rhombohedral Sn$_3$PtS$_7$Se [R3m, rhombohedral], uniaxial strain ε = +1% along [0001] by PBEsol → average lateral strain -0.216 %
rhombohedral Au$_5$Bi [R32, rhombohedral], uniaxial strain ε = -0.8% along [1$\bar{1}$00] by PBE → average lateral strain 0.404 %
TaNbN [P4/nmm], +0.8% uniaxial strain along [110] by PBEsol → average lateral strain -0.221 %
CdMn3Te4 [P-3m1], +1% uniaxial strain along [11-20] by PBE (remark: not the ground state) → average lateral strain -0.367 %